DFT results

- RuIrAgMo [P3m1]: PBEsol atomic volume 15 Å3/atom
- yttrium scandium indium nitride YScIn₂N₄ [P4mm]: PET-OMat-S (machine-learned potential) atomic volume 13 Å3/atom